InGaPAs in P3m1
functional: DFT-PBEsol
lattice parameter along the a axis: 4.067 Å
lattice parameter c: 6.702 Å
theoretical density: 5.024 g/cc
mean nearest-neighbour distance: 2.430 Å

MgFeB3O7 in Cmme
functional: PBE+U
lattice parameter along the a axis: 7.866 Å
b-axis length: 11.85 Å
lattice parameter c: 4.525 Å

ScTiBiAlO6 in R3
functional: CHGNet 0.3.0 (machine-learned potential)
average volume per atom: 12 Å³/atom

Ba3Zr2O7 in I4/mmm
functional: DFT (r2SCAN)
computed electronic band gap: 3.7 eV